LAK on r2SCAN geometries run on a-InGaZnO4 (low density, 4.75 g/cc), H atom (of a hydroxyl; nearest O at 0.963 and 3.31 Å; its O has Zn at 1.96 Å (which has 4 O), Zn at 2.02 Å (4 O), In at 2.52 Å (5 O)) at interstitial H (charge +1; as a hydroxyl; nearest metals Zn at 2.6 Å, Zn at 2.6 Å and In at 3.1 Å) (remark: such values missed their lab check, which had only other elements; a learned potential made the glass) finished: ²H quadrupolar coupling constant (C_Q) = 0.313 MHz, quadrupole asymmetry parameter η = 0.03